First-principles data

At the r2SCAN meta-GGA level, a neutral Se monovacancy (4-fold site) in Cr$_{3}$Se$_{4}$ (P$\bar{1}$, No. 2) (supercell of 28 atoms, under chromium-rich conditions) (remark: doubtful: it includes the strain energy of another functional's geometry) shows a defect formation energy of 0.8 eV. At the GGA-PBEsol level, a neutral Ru monovacancy in In$_{3}$RuBa (Pm$\bar{3}$m, No. 221) (40-atom cell, chemical potentials of the pure elements) shows a defect formation energy of 0.2 eV. At the MACE-MPA-0 (machine-learned potential) level, a neutral Rh monovacancy (site 2 of 3) in AgRh$_{4}$La$_{2}$As$_{3}$ (P$\bar{4}$m2, No. 115) (30-atom cell, chemical potentials of the pure elements) shows a defect formation energy of 1.4 eV. According to r2SCAN meta-GGA, a neutral C vacancy (site 1 of 7) in Hf4Zr3C7 (R3m) (42-atom cell, from the pure elements) has a defect formation energy of 1.3 eV. According to r2SCAN meta-GGA, a neutral Ag-on-La antisite in Ag$_{2}$LaO$_{4}$ (C2/c, No. 15) (28-atom cell, chemical potentials of the pure elements) (remark: doubtful: it includes the strain energy of another functional's geometry) has a defect formation energy of 9.6 eV. At the r2SCAN meta-GGA level, a neutral Al monovacancy (site 1 of 3) in Al$_{4}$NiPt$_{3}$Sr$_{2}$ (P$\bar{4}$m2, No. 115) (30-atom cell, chemical potentials of the pure elements) shows a defect formation energy of 2.1 eV. At the PET-OMat-S (machine-learned potential) level, a neutral Ge-on-Rh antisite in SrRhGe3 (I4mm) (25-atom cell, from the pure elements) shows a defect formation energy of 1.8 eV. According to GGA-PBEsol, a neutral Pt vacancy in RuPtO4 (I41md) (24-atom cell, from the pure elements) has a defect formation energy of 2.4 eV. According to r2SCAN meta-GGA, a neutral Ga-on-Al antisite in Al$_{2}$Ga$_{3}$Sr$_{3}$ (P2$_{1}$/m, No. 11) (32-atom cell, chemical potentials of the pure elements) has a defect formation energy of -0.3 eV. At the HSE06 hybrid DFT level, a neutral Se monovacancy in Cu$_{3}$PSe$_{4}$ (P$\bar{4}$3m, No. 215) (32-atom cell, chemical potentials of the pure elements) (remark: doubtful: it includes the strain energy of another functional's geometry) shows a defect formation energy of 1.1 eV. At the r2SCAN+rVV10 level, a neutral Co-on-Al antisite (site 1 of 7) in Al$_{3}$Co (P$\bar{1}$, No. 2) (supercell of 32 atoms, under cobalt-rich conditions) shows a defect formation energy of 0.5 eV. According to r2SCAN meta-GGA, a neutral Al monovacancy (site 3 of 3) in Al$_{3}$Co$_{4}$Hf (P4/mmm, No. 123) (32-atom cell, chemical potentials of the pure elements) (remark: doubtful) has a defect formation energy of 3.9 eV. At the WC level, a neutral Ti-on-Co antisite in Al$_{2}$CoTi$_{2}$ (I4mm, No. 107) (25-atom cell, chemical potentials of the pure elements) (remark: doubtful: it includes the strain energy of another functional's geometry) shows a defect formation energy of 1.8 eV. At the r2SCAN meta-GGA level, a neutral Pt monovacancy (site 1 of 7) in In$_{5}$Pt$_{11}$ (P2/m, No. 10) (supercell of 32 atoms, under platinum-rich conditions) shows a defect formation energy of 1.3 eV. According to r2SCAN meta-GGA, a neutral Cu monovacancy (5-fold site) in Cu$_{2}$La$_{2}$P$_{3}$ (P$\bar{1}$, No. 2) (28-atom cell, chemical potentials of the pure elements) has a defect formation energy of 1.2 eV. According to GGA-PBEsol, neutral interstitial H in Ir$_{4}$LaB$_{4}$ (P4$_{2}$/n, No. 86) (36-atom cell, chemical potentials of the pure elements) has a defect formation energy of 0.6 eV. At the r2SCAN+D3(BJ) level, a neutral Ir monovacancy in GaIrO$_{4}$ (I4$_{1}$md, No. 109) (24-atom cell, chemical potentials of the pure elements) shows a defect formation energy of 8.5 eV. According to r2SCAN+rVV10, a neutral F monovacancy in WPO$_{4}$F (C2/c, No. 15) (28-atom cell, chemical potentials of the pure elements) has a defect formation energy of 1.8 eV. At the r2SCAN meta-GGA level, a neutral Sb monovacancy (site 2 of 3) in In$_{2}$PSb (Pm, No. 6) (24-atom cell, chemical potentials of the pure elements) shows a defect formation energy of 2.6 eV. At the SevenNet-0 (machine-learned potential) level, a neutral Zr monovacancy in TiZr$_{4}$HfSc$_{2}$ (P4/mmm, No. 123) (32-atom cell, chemical potentials of the pure elements) shows a defect formation energy of 1.7 eV. According to GGA-PBEsol, a neutral Ag monovacancy in CrAgRb$_{2}$Cl$_{6}$ (Fm$\bar{3}$m, No. 225) (40-atom cell, chemical potentials of the pure elements) has a defect formation energy of 0.4 eV. At the GGA-PBEsol level, a neutral As monovacancy in NiNb$_{4}$As (P4/mcc, No. 124) (24-atom cell, chemical potentials of the pure elements) shows a defect formation energy of 2.1 eV. At the HSE06 hybrid DFT level, a neutral Co-on-Hf antisite (6-fold site) in Co$_{4}$Hf$_{3}$Si$_{4}$ (Immm, No. 71) (33-atom cell, chemical potentials of the pure elements) (remark: doubtful: it includes the strain energy of another functional's geometry) shows a defect formation energy of 0.1 eV. According to HSE06 hybrid DFT, a neutral Sn monovacancy (site 1 of 4) in Sn$_{2}$Ge$_{5}$ (P1, No. 1) (supercell of 28 atoms, under tin-rich conditions) (remark: doubtful: it includes the strain energy of another functional's geometry) has a defect formation energy of 2.6 eV. At the r2SCAN+D4 level, a neutral As-on-In antisite (site 4 of 4) in In$_{6}$PAs$_{5}$ (R3, No. 146) (48-atom cell, chemical potentials of the pure elements) (remark: doubtful: it includes the strain energy of another functional's geometry) shows a defect formation energy of 2.0 eV. At the r2SCAN meta-GGA level, a neutral Rh vacancy in Rh3Sn7 (Im-3m) (40-atom cell, Sn-rich) shows a defect formation energy of 1.4 eV. According to r2SCAN+D3(BJ)+SOC, a neutral Al monovacancy (site 2 of 3) in Al$_{4}$Au$_{3}$La$_{2}$Ge (P$\bar{4}$m2, No. 115) (30-atom cell, chemical potentials of the pure elements) (remark: doubtful: it includes the strain energy of another functional's geometry) has a defect formation energy of 2.4 eV. At the r2SCAN meta-GGA level, a neutral P-on-Al antisite in NiAs-type AlP (supercell of 72 atoms, under phosphorus-rich conditions) (remark: doubtful) shows a defect formation energy of 0.9 eV. At the DFT-LDA level, a neutral Ag-on-In antisite (site 2 of 2) in In$_{2}$AgNaTe$_{4}$ (I$\bar{4}$, No. 82) (32-atom cell, chemical potentials of the pure elements) (remark: doubtful: it includes the strain energy of another functional's geometry) shows a defect formation energy of 2.0 eV. According to PET-OMat-S (machine-learned potential), neutral interstitial C in NiRh$_{4}$ (I4/mmm, No. 139) (supercell of 25 atoms, under rhodium-rich conditions) has a defect formation energy of 0.6 eV. At the r2SCAN+SOC level, a neutral Yb-on-Zn antisite (site 2 of 3) in YbZn11 (I41/amd) (24-atom cell, Yb-rich) (remark: doubtful: it includes the strain energy of another functional's geometry) shows a defect formation energy of 1.6 eV. At the HSE06 hybrid DFT level, a neutral Al monovacancy in AlKSiO$_{4}$ (I$\bar{4}$, No. 82) (28-atom cell, chemical potentials of the pure elements) (remark: doubtful: it includes the strain energy of another functional's geometry) shows a defect formation energy of 14.5 eV.